With DFT (r2SCAN), we obtain for neutral Si on the Co site (Si_Co) in Co4Hf2Si4Zr [Immm, no. 71] (33 atoms/cell) a density of states within about 0.4 eV of the Fermi energy of 0.508 states/eV per atom.
With hybrid DFT (HSE06), we obtain for a neutral S monovacancy (V_S) (site 2 of 2) in CsCuNa2S2 [I4mm, no. 107] (30 atoms/cell) a calculated maximum bandgap in the neighbourhood of the Fermi energy of 2.322 eV and a calculated HOMO-LUMO gap of 2.322 eV.
Calculations on MoSe4Ta [Pm, no. 6] with r2SCAN+D3(BJ) yield a length of lattice vector a of 5.871 Å, a lattice parameter b of 3.385 Å, a lattice parameter c of 6.670 Å, a ρ of 7.778 g/cm^3, an average nearest-neighbor distance ⟨d_NN⟩ of 2.548 Å and an angle β between the conventional lattice vectors a and c of 107.3 deg.
With DFT (r2SCAN), we obtain for neutral Nb on the Rh site (Nb_Rh) in Co2NbRh [P4/mmm, no. 123] (32-atom host supercell, chemical potentials taken from the elemental phases) a ΔE_f of 1.5 eV.
Calculations on a neutral Ga monovacancy (V_Ga) (site 2 of 3) in Ga6InP7 [P1, no. 1] (28-atom host supercell, chemical potentials taken from the elemental phases) with DFT (LDA) (remark: doubtful: it includes the strain energy of another functional's geometry) yield a ΔE_f of 4.5 eV.
Calculations on the (110) face of Ir3Ru [P4/mmm, no. 123] (5.7-Å-thick slab) with DFT (LDA) yield a calculated band gap E_g of 0.0 eV.
With HISS, we obtain for the (010) face of CoFeSi [Pnma, no. 62] (3.7-Å-thick slab) (remark: doubtful) a WF of 4.3 eV.
Calculations on MnRu3V2 [P4/mmm, no. 123] with DFT (r2SCAN) (remark: not the ground state) yield a lowest ω_opt(Γ) (< 0 if imaginary) of 120.2 cm⁻¹.